First-principles data

Within r²SCAN+rVV10, C2H9AsN4O4S (space group P-1) is found to have an electron effective mass along a direction 4° from [11̄0] of 2.1 m₀, an effective mass of electrons at an angle of 7° to the crystallographic c axis of 12 m₀ and an electron effective mass along a direction 30° from [110] of 45 m₀.
AuCsI₄O₁₂ (space group P1̄, #2) was studied in r2SCAN, where its electron effective mass along a direction 23° from [101̄] equals 4.8 m₀, its effective mass of electrons at an angle of 13° to the crystallographic b axis equals 7.3 m₀ and its electron effective mass along a direction 5° from [101] equals 27 m₀.